DFT results

## C54 TiGe2 [Fddd], (010) surface, 8.5 Å film
r2SCAN results
WF: 4.5 eV

## intermetallic Cu5Sn (1 0 0) surface [#65], slab thickness = 3.8 Å
HSE06 results
WF: 4.2 eV

## WSi2C3 (1 0 0) surface [#119], slab thickness = 6.2 Å
PBEsol results
WF: 5.0 eV

## B20 PtAl (0 0 1) surface [#198], slab thickness = 7.3 Å
PBEsol results
WF: 4.6 eV

## intermetallic MnAu3, slab cut parallel to the (100) plane, thickness t ≈ 8 Å
HSE06 results
WF: 4.6 eV

## intermetallic RhCo2 (1 0 0) surface [#129], slab thickness = 5.2 Å
optPBE-vdW results
WF: 4.8 eV

## intermetallic PtPdCu2, slab cut parallel to the (110) plane, approximately 8 Å thick, with Ag on the outermost Cu sites
HSEsol results
WF: 4.9 eV

## silver telluride Ag2Te3 [#71], (0 1 0) surface, slab thickness = 8.7 Å
MS-PBEl results
WF: 3.8 eV

## intermetallic Au5CuSn6 (11-20) surface [#162], slab thickness = 3.7 Å
PBEsol results
WF: 4.4 eV

## intermetallic Pd5Ag4Zn (1 1 0) surface [#123], slab thickness = 8.0 Å
r²SCAN+D3(BJ)-ATM results
WF: 4.7 eV

## Ca3Zn2Si4 [C2/m], (110) surface, 7.7 Å film
HSE06 results
WF: 3.5 eV

## gold indium antimonide AuInSb [#216], (1 1 0) surface, slab thickness = 7.1 Å
WC results
WF: 4.4 eV

## ruthenium cobalt gallium germanide RuCoGaGe [#216], (1 1 0) surface, slab thickness = 4.2 Å
r²SCAN+rVV10 results
WF: 4.7 eV

## VTi3C3N [R3m], (11-20) surface, 4.5 Å film
PBEsol results
WF: 4.0 eV

## tantalum nickel phosphide TaNiP [#62], (1 0 0) surface, slab thickness = 9.1 Å
HSE06 results
WF: 5.0 eV

## Fe7Co2 [P-3m1], (10-10) surface, 10.3 Å film
r2SCAN results
WF: 4.2 eV

## intermetallic Y3ScIn4 (1 1 0) surface [#123], slab thickness = 10.3 Å
r2SCAN results
WF: 3.6 eV

## intermetallic CrRh8, slab cut parallel to the (100) plane, ~8 Å thick ({110} of the parent cubic lattice), outermost Rh replaced by Au
r2SCAN results
remark: doubtful
WF: 5.0 eV

## RuCuAl3 [I4mm], (110) surface, 8.8 Å film
r2SCAN results
WF: 4.5 eV

## hafnium zirconium nitride HfZr4N [#2], (1 1 0) surface, slab thickness = 7.4 Å
HSE03 results
WF: 3.6 eV

## strontium cobalt silicide SrCoSi [#129], (1 0 0) surface, slab thickness = 3.9 Å
r2SCAN results
WF: 3.9 eV

## NiAuSnSb, (11-20) film, about 10 Å thick (on the ordered crystal's own axes)
HSEsol results
WF: 4.7 eV

## lanthanum nickel tin phosphide LaNi2SnP [#129], (1 0 0) surface, slab thickness = 10.6 Å
r2SCAN results
WF: 3.8 eV

## MgZr2Au3, (101) film, about 12 Å thick ({301} on the underlying tetragonal axes)
HSE06 results
WF: 3.9 eV

## intermetallic Nb3Cr (1 1 0) surface [#225], slab thickness = 6.7 Å
r²SCAN+SOC results
WF: 4.6 eV

## intermetallic Ti5Ru (10-10) surface [#194], slab thickness = 14.1 Å
r²SCAN+SOC results
WF: 3.9 eV

## niobium rhenium sulfide NbReS4 [#2], atomically thin sheet, layer count 2
rVV10 results
WF: 5.9 eV

## intermetallic HfTiNbSn, slab cut parallel to the (110) plane, approximately 12 Å thick, with Pb on the outermost Sn sites
rev-vdW-DF2 results
WF: 4.6 eV

## ordered Mg0.6Zn0.4 (1 0 0) surface [#71], slab thickness = 6.6 Å
r2SCAN results
WF: 4.0 eV

## niobium rhodium indium antimonide Nb2Rh2InSb [#122], (1 1 0) surface, slab thickness = 4.3 Å
r2SCAN results
WF: 4.3 eV

## intermetallic Ag7Cu (1 0 0) surface [#65], slab thickness = 15.5 Å
optPBE-vdW results
WF: 4.5 eV

## Sc3Se, (001) film, about 8 Å thick
mBEEF results
WF: 3.2 eV